AgGaTeS in #9
functional: r2SCAN
total magnetic moment per atom: 0.00 μB per atom

Mo2IrB2 in #58
functional: r2SCAN
calculated energy gap: 0.00 eV